Calculated properties

bare TiN(100), reaction [C3H5O]* + Ru(tmm)(CO)3 → [C3H5O]Ru(tmm)(CO)2* + CO (Ru(tmm)(CO)3 = tricarbonyl(trimethylenemethane)ruthenium) at a full inhibitor layer of acetone (bound by acetone → C3H5O* + ½ H2; 3.4 per nm²), 1.78 nm² cell, gas at 10 Pa by transition-state theory on r2SCAN+rVV10 (remark: not checked against measurements; a higher saddle may lie on the way; from a constrained structure, not a true saddle; its electronic state is in doubt; the constraint may raise the top; the true top may be higher; with estimated vibrations) => log10 of the prefactor of the reaction from the adsorbed state in s⁻¹ (250 °C) 13.1, log10 of the rate constant of the reaction from the adsorbed state in s⁻¹ (250 °C) -14.3